DFT results

Within MS-PBEl, TiMnFe4 in F-43m (remark: doubtful) is found to have a density of electronic states g(E) within roughly 0.4 eV on either side of the Fermi level of 0.636 states/eV per atom, a spin polarisation near the Fermi level of 6.91 % and a highest spin magnetic moment among all atomic sites of 3.693 μB.
Within DFT (r2SCAN), Ir on the Pt site (7-fold site) in SrPt3Si2 in P63/mmc (1 in 18) (remark: doubtful) is found to have a density of electronic states g(E) within roughly 0.4 eV on either side of the Fermi level of 0.406 states/eV per atom.
Within r2SCAN+SOC, Ti4GaC2 in Cmcm is found to have a density of electronic states g(E) within roughly 0.4 eV on either side of the Fermi level of 0.485 states/eV per atom.
Within r2SCAN+rVV10, ordered Ta0.75Nb0.25Ru in P4/mmm is found to have a density of electronic states g(E) within roughly 0.4 eV on either side of the Fermi level of 0.768 states/eV per atom.
KLaFe2O6 in P4/mmm was studied in DFT (r2SCAN), where its density of electronic states g(E) within roughly 0.4 eV on either side of the Fermi level equals 0.177 states/eV per atom, its spin polarisation near the Fermi level equals 11.86 % and its highest spin magnetic moment among all atomic sites equals 3.308 μB.
A neutral B interstitial in CaRh6Ge3Sb in P-6m2 (33-atom cell) was studied in hybrid DFT (HSE06), where its density of electronic states g(E) within roughly 0.4 eV on either side of the Fermi level equals 0.273 states/eV per atom.
Si on the Al site (next to 4 Al, 2 Nb and 6 Ti) in Ti5NbAl6 in Immm (1 in 18) was studied in hybrid DFT (HSE06), where its density of electronic states g(E) within roughly 0.4 eV on either side of the Fermi level equals 0.491 states/eV per atom.
A neutral Se vacancy (next to 2 Ti and 1 W) in W2TiMoSe8 in Pmm2 (24-atom cell) was studied in hybrid DFT (HSE06) (remark: doubtful: the average over energy may be far from the value at the Fermi level itself, and can even change the other way), where its density of electronic states g(E) within roughly 0.4 eV on either side of the Fermi level equals 0.092 states/eV per atom.
MgIn2 in C2/c was studied in hybrid DFT (HSE06), where its density of electronic states g(E) within roughly 0.4 eV on either side of the Fermi level equals 0.354 states/eV per atom.
Within optB86b-vdW, Sb substituting for Ge (12-fold site) in V10Ge7 in P-31m (1 in 14) is found to have a density of electronic states g(E) within roughly 0.4 eV on either side of the Fermi level of 0.851 states/eV per atom.
Within HISS, neutral antisite Al on the Pt sublattice in LaPtPdAl2 in P4/nmm (30-atom cell) is found to have a density of electronic states g(E) within roughly 0.4 eV on either side of the Fermi level of 0.484 states/eV per atom.
Sn on the Al site in Ca2MgAl3 in R-3m (1 in 24) was studied in DFT-PBEsol, where its density of electronic states g(E) within roughly 0.4 eV on either side of the Fermi level equals 0.557 states/eV per atom.
Mg2AgGeTe4 in I-42m was studied in DFT (LDA), where its density of electronic states g(E) within roughly 0.4 eV on either side of the Fermi level equals 0.306 states/eV per atom.
Within r2SCAN-L, neutral B in an interstitial position in vanadium monosulfide (VS) in P-6m2 (36-atom cell) is found to have a density of electronic states g(E) within roughly 0.4 eV on either side of the Fermi level of 0.744 states/eV per atom.
Within DFT (r2SCAN), Ca2Pd3Sb2 in C2/m is found to have a density of electronic states g(E) within roughly 0.4 eV on either side of the Fermi level of 0.383 states/eV per atom.
Within r2SCAN-L, Ba2SrCr2O8 in R3m is found to have a density of electronic states g(E) within roughly 0.4 eV on either side of the Fermi level of 0.394 states/eV per atom, a spin polarisation near the Fermi level of 99.97 % and a highest spin magnetic moment among all atomic sites of 0.948 μB.
Mg4La2IrRh in Amm2 was studied in HISS, where its density of electronic states g(E) within roughly 0.4 eV on either side of the Fermi level equals 0.504 states/eV per atom.
Hf2AlGe4 in P-4m2 was studied in rev-vdW-DF2, where its density of electronic states g(E) within roughly 0.4 eV on either side of the Fermi level equals 0.271 states/eV per atom.
Nb2Sn2Te5SSe2 in Cm was studied in rev-vdW-DF2, where its density of electronic states g(E) within roughly 0.4 eV on either side of the Fermi level equals 0.532 states/eV per atom and its energy relative to the composition-weighted average of NbSnS3Se and NbSnTe3Se in their Pm forms equals 6.860 meV per atom.
Within r2SCAN+SOC, Sr2Rh4GeSb3 in P-4m2 is found to have a density of electronic states g(E) within roughly 0.4 eV on either side of the Fermi level of 0.599 states/eV per atom.
Within DFT (r2SCAN), UNi2P2 in I4/mmm is found to have a density of electronic states g(E) within roughly 0.4 eV on either side of the Fermi level of 0.773 states/eV per atom, a spin polarisation near the Fermi level of 35.78 % and a highest spin magnetic moment among all atomic sites of 2.155 μB.
V4Ni3 in P6/mmm was studied in mBEEF, where its density of electronic states g(E) within roughly 0.4 eV on either side of the Fermi level equals 1.059 states/eV per atom.
As on the O site (next to 1 Ru) in K2NiF4-type distrontium ruthenate (1 in 20) was studied in DFT (r2SCAN), where its density of electronic states g(E) within roughly 0.4 eV on either side of the Fermi level equals 0.586 states/eV per atom.
As substituting for Sb in Ni2SnSb in Pmmn (1 in 8) was studied in DFT-PBEsol, where its density of electronic states g(E) within roughly 0.4 eV on either side of the Fermi level equals 0.491 states/eV per atom.
Within r2SCAN+D3(BJ)+SOC, MoP2 in Cmc21 is found to have a density of electronic states g(E) within roughly 0.4 eV on either side of the Fermi level of 0.161 states/eV per atom.
Within DFT-PBEsol, a sheet of WReSeS3 is found to have a density of electronic states g(E) within roughly 0.4 eV on either side of the Fermi level of 0.386 states/eV per atom.
Within DFT-PBEsol, Ru2Pt2NiAl5 in P4/mmm is found to have a density of electronic states g(E) within roughly 0.4 eV on either side of the Fermi level of 0.416 states/eV per atom.
Au on the Pd site in Zr2PdAl3 in P63/mmc (1 in 6) was studied in DFT (r2SCAN), where its density of electronic states g(E) within roughly 0.4 eV on either side of the Fermi level equals 0.792 states/eV per atom.
Within hybrid DFT (HSE06), neutral antisite vanadium on the Ti sublattice in TiV7 in R-3m (32-atom cell) is found to have a density of electronic states g(E) within roughly 0.4 eV on either side of the Fermi level of 1.284 states/eV per atom.
Within DFT-PBEsol, a neutral Si vacancy in Hf3C2Si in P63/mmc (36-atom cell) is found to have a density of electronic states g(E) within roughly 0.4 eV on either side of the Fermi level of 0.280 states/eV per atom.
Within DFT (r2SCAN), Ru2Al11Pb in P1 (far pair) (remark: doubtful: the average over energy may be far from the value at the Fermi level itself, and can even change the other way) is found to have a density of electronic states g(E) within roughly 0.4 eV on either side of the Fermi level of 0.279 states/eV per atom.
Within DFT (r2SCAN), a neutral K vacancy (9-fold site) in K3Ag2F7 in Ccce (24-atom cell) is found to have a density of electronic states g(E) within roughly 0.4 eV on either side of the Fermi level of 0.228 states/eV per atom.